DFT (PBEsol) gives the (001) surface of ullmannite-type IrSbSe (P213) (9.3 Å film) (remark: doubtful: the gap is so narrow that the bands may be crossed or inverted) a computed energy band gap of 0.1 eV.